DFT results

amorphous InGaZnO4 (a-InGaZnO4), O atom (neighbours Ga at 1.85 Å (which has 4 O), Ga at 1.95 Å (5 O), In at 2.11 Å (4 O); 2.51 Å from the defect) at an O vacancy (charge +1; the missing O was bonded to 3 In and 1 Ga; nearest metals In at 2.1 Å, In at 2.2 Å, In at 2.3 Å, Ga at 2.3 Å and Ga at 3.3 Å) by LAK on r2SCAN geometries (remark: not checked against measurements; a learned potential made the glass; it may ionize in a larger cell; this form is never the stable one in HSE06) → isotropic hyperfine interaction constant of the ¹⁷O nucleus -63.5 MHz, smallest-magnitude principal value of the ¹⁷O hyperfine tensor -57.1 MHz, ¹⁷O hyperfine tensor eigenvalue of second-largest magnitude -57.3 MHz, largest-magnitude principal value of the ¹⁷O hyperfine tensor -76.1 MHz